Computed values

We ran a collision-limit estimate on ωB97M(2)//PBE0-D3(BJ) on the gas-phase reaction Sc(NiPr2)3 → Sc(NiPr2)2 + NiPr2 (remark: not checked against measurements) and found that its log10 of an upper bound on the high-pressure rate constant in s⁻¹ at 200 °C is -20.5, its log10 of an upper bound on the high-pressure rate constant in s⁻¹ at 300 °C is -13.1 and its log10 of an upper bound on the high-pressure rate constant in s⁻¹ at 400 °C is -8.0.

When antipolar orthorhombic (Pbca) ZrO2 with Mn on 3.12% of the cation sites and compensating vacancies on 1.56% of the O sites (stress-free, one quasi-random Zr31MnO63 cell) is calculated with r²SCAN (remark: not checked against measurements), the ΔE relative to the polar Pca2_1 phase is -7.3 meV per formula unit.

We ran r²SCAN on r²SCAN+rVV10 geometries on the reaction C=C + HF → C(F)-CH of one molecule with one C=C bond in amorphous C96H54 (a-C:H, [H] = 36 at.%) (at one 1.32 Å bond picked as typical, with the attacked C bonded to 3 C, and the double bond's other C to 3 C at angles of 116° and 126° to the bond) (remark: the same calculation in r2SCAN+rVV10 missed its lab check on reaction energies; the glass is a bond-switching model) and found that its reaction energy relative to the gas-phase molecule and the pristine glass (negative = exothermic) is 0.65 eV.

We ran r²SCAN on C15 Laves phase BaPt2 (DFT-r2SCAN optimised crystal structure) and found that its ρλ at constant λ is 20.4 ×10⁻¹⁶ Ω m².